Computed values

r2SCAN+U+rVV10 gives Mn2Sb3O6Cl (P2/c) a formation energy of -1.7 eV/atom.

r2SCAN+rVV10 predicts that La4Te2Cl3 (P-3m1, trigonal) has a formation energy of -2.0 eV/atom.

r2SCAN+U predicts that clinopyroxene CoCaSi2O6 has a formation energy of -2.9 eV/atom.

r²SCAN predicts that ZnPt6Ta (Fm-3m, cubic) has a formation energy of -0.6 eV/atom.

r²SCAN predicts that Y15LaSi16 (Cmm2, orthorhombic) has a formation energy of -0.9 eV/atom.

r2SCAN+U gives α-VNaO2 a formation energy of -2.3 eV/atom.

r²SCAN gives GeNb16V15O80 (Cm, monoclinic) a formation energy of -2.7 eV/atom.

r²SCAN predicts that Zr5CdBi3 (P63/mcm) has a formation energy of -0.4 eV/atom.